With PBEsol+DMFT, we obtain for Ti5Co4Ag (P4/mmm, No. 123) a largest lasting magnetic moment of any d shell in the paramagnetic regime of 0.417 μ_B, a largest instantaneous d-shell magnetic moment of 1.689 μ_B and a mass enhancement factor of 1.520.
With vdW-DF, we obtain for AlB2N3 (C2/m) (at 1.5 GPa) an effective mass of electrons of 0.68 m0.
With HISS, we obtain for NiAs-type magnesium monosulfide (remark: doubtful: it includes the strain energy of another functional's geometry) an energy relative to zinc blende of 10.00 meV per atom.
With PET-OMat-S (machine-learned potential), we obtain for Pb4SnSe2Te3 (Imm2, No. 44) (+4.5% (010) biaxial strain) a volume of 35.5 Å3/atom.